Simulation summary

With r2SCAN, we obtain for AlGaLi [Cmmm] a spectral bandwidth of optical hyperbolicity of 0.00 eV, a CIELAB chroma of 3, a lightness in CIE L*a*b* colour space of 88, a colour coordinate a* of 0.00, a b* component in CIE L*a*b* color space of -3 and a lowest principal plasma energy of 7.45 eV. With r2SCAN, we obtain for BNaO2 [Pnma] a calculated bandgap energy of 4.82 eV. Calculations on PRuS [P21/c] with r2SCAN yield a relative coherence contribution to the lattice thermal conductivity at 300 K (BTE, r2SCAN) of 0.0 %, a κ_ph anisotropy (most conductive over least conductive direction) at T = 300 K in r2SCAN of 1.2, a smallest principal value of the lattice thermal conductivity tensor at 300 K calculated with the r²SCAN functional of 36.03 W/m·K, a mode-averaged phonon linewidth normalized by frequency at 300 K with the r2SCAN meta-GGA of 0.2 %, a κ_L along the highest-κ direction at 300 K (r2SCAN, BTE) of 42.79 W/m·K and a phonon mean free path at which the normalized cumulative κ_L reaches 0.5 (BTE with r2SCAN, T = 300 K) of 109.1 nm. Calculations on BaH5NaPt [Imm2] (start: HSE06) with G₀W₀@HSE06 yield a minimum direct energy gap E_g from HSE06-based G₀W₀ of 2.77 eV and a minimum direct gap minus fundamental gap (G0W0 on HSE06) of 0.06 eV. With PBEsol, we obtain for CoH6MgNa [F-43m] a maximum thickness-shear mode (TSM) coupling k² of 14.9 %, a maximum effective transverse piezoelectric coefficient e31,f of 0.95 C/m2 and a maximum energy harvesting figure of merit e31,f²/ε of 6.9 GPa. With the Bethe-Salpeter equation (on r2SCAN's bands), we obtain for P4O7S [Cm] (gap: G0W0) a Bethe-Salpeter binding energy E_b of the first singlet exciton of 1.767 eV, a splitting between the lowest singlet and the lowest bright exciton of 0.000 meV, an energy of the first non-dark singlet exciton relative to the lowest singlet of 0.000 meV, a total oscillator strength of the first bright excitonic transition of 0.12 per nm³, an oscillator strength of the first bright exciton along its strongest polarization direction of 0.4 per nm³ and a ΔE_ST of 1064.8 meV. With PBEsol, quasi-harmonic to first order, we obtain for NbOsSn [F-43m] an average linear thermal expansion coefficient at 300 K (PBEsol) of 6.9 ppm/K, a PBEsol mean coefficient of linear thermal expansion (CLTE) between 300 and 1000 K of 7.3 ppm/K and a thermodynamic Gruneisen parameter γ_th from PBEsol at T = 300 K of 1.82. Calculations on AgNO3·H2O [P1] with r2SCAN+D4 yield a D_calc of 3.54 g/cm3 and an E_hull (compound itself excluded from the hull) of 19 meV/atom.